{"compound": "delta-GeS2", "space_group": "I41/acd", "system": "As on Ge's site", "method": "r²SCAN+rVV10 with HSE06 band edges", "transition level above valence band (+1/0) [eV]": 1.71, "transition level below conduction band (+1/0) [eV]": 1.65, "transition level above valence band (0/-1) [eV]": 2.07, "transition level below conduction band (0/-1) [eV]": 1.28}
{"compound": "monoclinic ZrO2", "space_group": "P21/c", "system": "Sn on Zr's site, in the growth that favours it most", "method": "r²SCAN with HSE06 band edges", "remark": "further charges may be stable", "formation energy with Fermi level in mid gap [eV]": 0.65}
{"compound": "AgCuCdSiS4(103)", "space_group": "No. 82", "system": "top layer Ag, then S, from the bulk band edges", "method": "HSE06 hybrid DFT", "electron affinity [eV]": 3.95}
{"compound": "hafnium pentatelluride(010)", "space_group": "No. 63", "system": "top layer 2 Te, then Te", "method": "r²SCAN+rVV10", "work function [eV]": 4.52}
{"compound": "strontium titanate", "system": "diffusion of interstitial Cu, tetragonal, charge state +2, unpaired electrons: 1", "method": "RPA+ on HSE06's orbitals", "remark": "this method missed its lab check", "migration barrier (in all three dimensions) [eV]": 1.95}
{"compound": "Mg3NF3(210)", "space_group": "No. 221", "system": "top layer MgF2, then Mg2NF, from the bulk band edges", "method": "r2SCAN meta-GGA", "electron affinity [eV]": 1.42}
{"compound": "M-LiTa3O8(010)", "system": "top layer 2 O, then 2 O and Ta, from the bulk band edges", "method": "r2SCAN meta-GGA", "electron affinity [eV]": 4.20}
{"compound": "cation-ordered rock-salt lithium orthoniobate", "system": "Nb-on-Li antisite defect", "method": "DD-RSH-CAM", "emission width at 300 K (hole capture at charge +3) [eV]": 0.81}
{"compound": "TlTmS2(10-110)", "space_group": "No. 166", "system": "top layer S, then TlTm, from the bulk band edges", "method": "HSE06 hybrid DFT", "remark": "4f levels left out", "ionization potential [eV]": 4.91}
{"compound": "cubic yttrium oxide", "space_group": "No. 206", "system": "Ca-on-Y substitution complexed with a Ge-on-Y substitution", "method": "r2SCAN meta-GGA", "remark": "some electrons of Ca_Y–Ge_Y(-3) may be the host's own", "transition level above valence band (-2/-3) [eV]": 4.51}
{"compound": "InSiTe3", "space_group": "No. 162", "system": "H interstitial defect, in the growth that favours it most", "method": "r²SCAN+rVV10 with HSE06 band edges", "formation energy with Fermi level in mid gap [eV]": 1.38}
{"compound": "Tb2Co2I", "space_group": "No. 194", "method": "r2SCAN meta-GGA", "volume [Å³ per atom]": 23.4}
{"compound": "V2CrGe(001)", "space_group": "No. 131", "system": "top layer a half layer of Cr, then V2Ge", "method": "r2SCAN meta-GGA", "tensile surface stress averaged over directions [N/m]": 1.1}
{"compound": "TiPtSi(001)", "space_group": "No. 62", "system": "top layer Pt, then Si", "method": "r2SCAN meta-GGA", "outer atoms move out from slab middle (Pt) [Å]": -0.20}
{"compound": "GaZr2(PO4)3(11-20)", "space_group": "No. 167", "system": "top layer 2 O, then a half layer of O, P, a half layer of O, 2 P, 2 O and 4 O", "method": "r2SCAN meta-GGA", "surface energy [J/m²]": 1.36}
{"compound": "ScCo", "space_group": "No. 221", "system": "neutral Co-site vacancy, Co-rich", "method": "r2SCAN meta-GGA", "unrelaxed formation energy [eV]": 1.42, "change of net moment [μB]": 1.9}